Calculated properties

the reaction Rh(CH2CHCH2)(CO)2* → Rh(CH2CHCH2)(CO)* + CO* on Rh(111) precovered with 6.0 NH per nm², 1.01 nm² cell by harmonic transition-state theory on rev-vdW-DF2 (remark: this method missed its lab check on clean surfaces' barriers; the layer rearranges into a higher form than its reference, and a lower one may exist; may be too fast, as any rise to the separated fragments isn't counted) => log10 of the rate constant of the forward reaction in s⁻¹ at 200 °C 11.6, log10 of the rate constant of the forward reaction in s⁻¹ at 300 °C 11.8, log10 of the rate constant of the forward reaction in s⁻¹ at 400 °C 12.0, log10 of the reactive uptake coefficient at 300 °C, excluding site blocking by the layer 0.0
the reaction Ru(PF3)* → Ru* + PF3* on Ru(0001) precovered with 5.9 CO per nm², 1.02 nm² cell by harmonic transition-state theory on rev-vdW-DF2 (remark: this method missed its lab check on clean surfaces' barriers; a bond is so stretched that an adsorbate may be little more than its pieces; a ligand is bound by another atom than usual) => log10 of the rate constant of the forward reaction in s⁻¹ at 200 °C 8.9, log10 of the rate constant of the forward reaction in s⁻¹ at 300 °C 9.5, log10 of the rate constant of the forward reaction in s⁻¹ at 400 °C 9.9